Computed values

At the scalar-relativistic ωB97M-V level, the Ti–Sn pair (neutral atoms, isolated) (lowest electronic state found, relative to the separate atoms) (remark: not checked against measurements) shows an interaction potential at an internuclear distance of 0.6 Å of 1038.8 eV, an interaction potential at an internuclear distance of 0.7 Å of 599.1 eV, an interaction potential at an internuclear distance of 0.8 Å of 368.5 eV, an interaction potential at an internuclear distance of 0.9 Å of 238.4 eV, an interaction potential at an internuclear distance of 1 Å of 159.5 eV and an interaction potential at an internuclear distance of 1.1 Å of 107.8 eV. According to scalar-relativistic LDA, the Ag–Ta pair (neutral atoms, isolated) (lowest electronic state found, relative to the separate atoms) (remark: not checked against measurements) has an interaction potential at an internuclear distance of 0.4 Å of 7689.3 eV, an interaction potential at an internuclear distance of 0.45 Å of 5311.6 eV, an interaction potential at an internuclear distance of 0.5 Å of 3743.8 eV, an interaction potential at an internuclear distance of 0.6 Å of 2008.6 eV, an interaction potential at an internuclear distance of 0.7 Å of 1144.5 eV and an interaction potential at an internuclear distance of 0.8 Å of 665.1 eV. According to scalar-relativistic Hartree-Fock, the O–Ag pair (neutral atoms, isolated) (lowest electronic state found, relative to the separate atoms) (remark: not checked against measurements) has an interaction potential at an internuclear distance of 0.5 Å of 761.5 eV, an interaction potential at an internuclear distance of 0.6 Å of 414.0 eV, an interaction potential at an internuclear distance of 0.7 Å of 234.2 eV, an interaction potential at an internuclear distance of 0.8 Å of 139.2 eV, an interaction potential at an internuclear distance of 0.9 Å of 85.61 eV and an interaction potential at an internuclear distance of 1 Å of 53.54 eV. At the scalar-relativistic MP2 level, the He–Na pair (neutral atoms, isolated) (lowest electronic state found, relative to the separate atoms) (remark: not checked against measurements) shows an interaction potential at an internuclear distance of 2 Å of 0.347 eV, an interaction potential at an internuclear distance of 2.2 Å of 0.250 eV, an interaction potential at an internuclear distance of 2.4 Å of 0.188 eV, an interaction potential at an internuclear distance of 2.6 Å of 0.142 eV, an interaction potential at an internuclear distance of 2.8 Å of 0.106 eV and an interaction potential at an internuclear distance of 3 Å of 0.078 eV. At the scalar-relativistic PBE0 level, the Mo–Pb pair (neutral atoms, isolated) (lowest electronic state found, relative to the separate atoms) (remark: not checked against measurements) shows an interaction potential at an internuclear distance of 0.9 Å of 461.7 eV and an interaction potential at an internuclear distance of 1 Å of 292.1 eV. At the scalar-relativistic PBE0 level, an isolated pair of neutral He and Ta atoms (lowest electronic state found, relative to the separate atoms) (remark: not checked against measurements) shows an interaction potential at an internuclear distance of 0.35 Å of 664.0 eV, an interaction potential at an internuclear distance of 0.4 Å of 469.6 eV, an interaction potential at an internuclear distance of 0.45 Å of 339.0 eV and an interaction potential at an internuclear distance of 0.5 Å of 248.8 eV. According to scalar-relativistic CCSD(T), an isolated pair of neutral Na and Cu atoms (lowest electronic state found, relative to the separate atoms) (remark: not checked against measurements) has an interaction potential at an internuclear distance of 1 Å of 49.36 eV, an interaction potential at an internuclear distance of 1.2 Å of 18.37 eV, an interaction potential at an internuclear distance of 1.3 Å of 11.41 eV, an interaction potential at an internuclear distance of 1.4 Å of 7.089 eV, an interaction potential at an internuclear distance of 1.5 Å of 4.304 eV and an interaction potential at an internuclear distance of 1.6 Å of 2.445 eV. According to scalar-relativistic r2SCAN, the Ru–Rh pair (neutral atoms, isolated) (lowest electronic state found, relative to the separate atoms) (remark: not checked against measurements) has an interaction potential at an internuclear distance of 0.3 Å of 11565.9 eV, an interaction potential at an internuclear distance of 0.35 Å of 7953.6 eV, an interaction potential at an internuclear distance of 0.4 Å of 5471.6 eV, an interaction potential at an internuclear distance of 0.45 Å of 3874.9 eV, an interaction potential at an internuclear distance of 0.5 Å of 2838.9 eV and an interaction potential at an internuclear distance of 0.6 Å of 1619.2 eV. At the scalar-relativistic CCSD(T) level, the V–Rb pair (neutral atoms, isolated) (lowest electronic state found, relative to the separate atoms) (remark: not checked against measurements) shows an interaction potential at an internuclear distance of 0.35 Å of 4076.7 eV, an interaction potential at an internuclear distance of 0.4 Å of 2784.9 eV, an interaction potential at an internuclear distance of 0.45 Å of 1968.5 eV, an interaction potential at an internuclear distance of 0.5 Å of 1440.8 eV, an interaction potential at an internuclear distance of 0.6 Å of 834.1 eV and an interaction potential at an internuclear distance of 0.7 Å of 508.8 eV. According to scalar-relativistic MP2, the O–Rh pair (neutral atoms, isolated) (lowest electronic state found, relative to the separate atoms) (remark: not checked against measurements) has an interaction potential at an internuclear distance of 0.7 Å of 210.2 eV, an interaction potential at an internuclear distance of 0.8 Å of 116.0 eV, an interaction potential at an internuclear distance of 0.9 Å of 65.10 eV, an interaction potential at an internuclear distance of 1 Å of 36.10 eV, an interaction potential at an internuclear distance of 1.1 Å of 18.80 eV and an interaction potential at an internuclear distance of 1.2 Å of 8.200 eV. According to scalar-relativistic CCSD(T), the B–Ar pair (neutral atoms, isolated) (lowest electronic state found, relative to the separate atoms) (remark: not checked against measurements) has an interaction potential at an internuclear distance of 0.7 Å of 115.2 eV, an interaction potential at an internuclear distance of 0.8 Å of 74.00 eV, an interaction potential at an internuclear distance of 0.9 Å of 46.68 eV, an interaction potential at an internuclear distance of 1 Å of 29.40 eV, an interaction potential at an internuclear distance of 1.1 Å of 18.71 eV and an interaction potential at an internuclear distance of 1.2 Å of 12.15 eV. According to scalar-relativistic Hartree-Fock, the S–Ti pair (neutral atoms, isolated) (lowest electronic state found, relative to the separate atoms) (remark: not checked against measurements) has an interaction potential at an internuclear distance of 1 Å of 75.42 eV, an interaction potential at an internuclear distance of 1.1 Å of 49.62 eV, an interaction potential at an internuclear distance of 1.2 Å of 33.08 eV, an interaction potential at an internuclear distance of 1.3 Å of 22.04 eV, an interaction potential at an internuclear distance of 1.4 Å of 13.98 eV and an interaction potential at an internuclear distance of 1.5 Å of 8.550 eV. According to scalar-relativistic MP2, the Sr–Os pair (neutral atoms, isolated) (lowest electronic state found, relative to the separate atoms) (remark: not checked against measurements) has an interaction potential at an internuclear distance of 0.6 Å of 1769.5 eV, an interaction potential at an internuclear distance of 0.7 Å of 1012.6 eV, an interaction potential at an internuclear distance of 0.8 Å of 606.5 eV, an interaction potential at an internuclear distance of 0.9 Å of 368.0 eV and an interaction potential at an internuclear distance of 1 Å of 224.7 eV. According to scalar-relativistic MP2, the Rb–Hg pair (neutral atoms, isolated) (lowest electronic state found, relative to the separate atoms) (remark: not checked against measurements) has an interaction potential at an internuclear distance of 1.1 Å of 167.9 eV, an interaction potential at an internuclear distance of 1.2 Å of 110.8 eV, an interaction potential at an internuclear distance of 1.3 Å of 74.55 eV, an interaction potential at an internuclear distance of 1.4 Å of 50.99 eV, an interaction potential at an internuclear distance of 1.5 Å of 35.41 eV and an interaction potential at an internuclear distance of 1.6 Å of 24.96 eV. According to scalar-relativistic CCSD(T), the He–F pair (neutral atoms, isolated) (lowest electronic state found, relative to the separate atoms) (remark: not checked against measurements) has an interaction potential at an internuclear distance of 0.25 Å of 296.1 eV, an interaction potential at an internuclear distance of 0.3 Å of 191.7 eV, an interaction potential at an internuclear distance of 0.35 Å of 127.6 eV, an interaction potential at an internuclear distance of 0.4 Å of 87.07 eV, an interaction potential at an internuclear distance of 0.45 Å of 60.91 eV and an interaction potential at an internuclear distance of 0.5 Å of 43.79 eV. According to scalar-relativistic PBE0, an isolated pair of neutral P and Cd atoms (lowest electronic state found, relative to the separate atoms) (remark: not checked against measurements) has an interaction potential at an internuclear distance of 1.2 Å of 45.93 eV, an interaction potential at an internuclear distance of 1.3 Å of 30.52 eV, an interaction potential at an internuclear distance of 1.4 Å of 20.36 eV, an interaction potential at an internuclear distance of 1.5 Å of 13.51 eV, an interaction potential at an internuclear distance of 1.6 Å of 8.832 eV and an interaction potential at an internuclear distance of 1.8 Å of 3.484 eV. According to scalar-relativistic PBE0, the F–Sn pair (neutral atoms, isolated) (lowest electronic state found, relative to the separate atoms) (remark: not checked against measurements) has an interaction potential at an internuclear distance of 0.2 Å of 8312.0 eV, an interaction potential at an internuclear distance of 0.25 Å of 5117.4 eV, an interaction potential at an internuclear distance of 0.3 Å of 3359.3 eV, an interaction potential at an internuclear distance of 0.35 Å of 2334.4 eV, an interaction potential at an internuclear distance of 0.4 Å of 1682.8 eV and an interaction potential at an internuclear distance of 0.45 Å of 1226.1 eV. According to scalar-relativistic PBE0, the B–Hf pair (neutral atoms, isolated) (lowest electronic state found, relative to the separate atoms) (remark: not checked against measurements) has an interaction potential at an internuclear distance of 0.15 Å of 10613.0 eV, an interaction potential at an internuclear distance of 0.2 Å of 5843.7 eV, an interaction potential at an internuclear distance of 0.25 Å of 3540.0 eV, an interaction potential at an internuclear distance of 0.3 Å of 2302.9 eV, an interaction potential at an internuclear distance of 0.35 Å of 1561.8 eV and an interaction potential at an internuclear distance of 0.4 Å of 1085.6 eV. At the scalar-relativistic CCSD(T) level, the Mg–Rb pair (neutral atoms, isolated) (lowest electronic state found, relative to the separate atoms) (remark: not checked against measurements) shows an interaction potential at an internuclear distance of 3.5 Å of 0.088 eV. According to scalar-relativistic CCSD(T), the He–Cd pair (neutral atoms, isolated) (lowest electronic state found, relative to the separate atoms) (remark: not checked against measurements) has an interaction potential at an internuclear distance of 0.3 Å of 847.9 eV, an interaction potential at an internuclear distance of 0.35 Å of 585.2 eV, an interaction potential at an internuclear distance of 0.4 Å of 412.2 eV, an interaction potential at an internuclear distance of 0.45 Å of 296.9 eV, an interaction potential at an internuclear distance of 0.5 Å of 218.9 eV and an interaction potential at an internuclear distance of 0.6 Å of 126.9 eV. At the scalar-relativistic LDA level, an isolated pair of neutral C and Ne atoms (lowest electronic state found, relative to the separate atoms) (remark: not checked against measurements) shows an interaction potential at an internuclear distance of 0.7 Å of 51.97 eV, an interaction potential at an internuclear distance of 0.8 Å of 29.34 eV, an interaction potential at an internuclear distance of 0.9 Å of 17.04 eV, an interaction potential at an internuclear distance of 1 Å of 10.23 eV, an interaction potential at an internuclear distance of 1.1 Å of 6.354 eV and an interaction potential at an internuclear distance of 1.2 Å of 4.053 eV. According to scalar-relativistic r2SCAN, the Cd–W pair (neutral atoms, isolated) (lowest electronic state found, relative to the separate atoms) (remark: not checked against measurements; lacks spin-orbit coupling, which matters here) has an interaction potential at an internuclear distance of 1.1 Å of 167.9 eV, an interaction potential at an internuclear distance of 1.2 Å of 109.4 eV, an interaction potential at an internuclear distance of 1.3 Å of 72.38 eV, an interaction potential at an internuclear distance of 1.4 Å of 48.52 eV, an interaction potential at an internuclear distance of 1.5 Å of 32.81 eV and an interaction potential at an internuclear distance of 1.6 Å of 22.14 eV. According to scalar-relativistic CCSD(T), the N–Pd pair (neutral atoms, isolated) (lowest electronic state found, relative to the separate atoms) (remark: not checked against measurements) has an interaction potential at an internuclear distance of 1.6 Å of -1.320 eV. At the scalar-relativistic Hartree-Fock level, an isolated pair of neutral As and La atoms (lowest electronic state found, relative to the separate atoms) (remark: not checked against measurements) shows an interaction potential at an internuclear distance of 2.2 Å of 0.584 eV.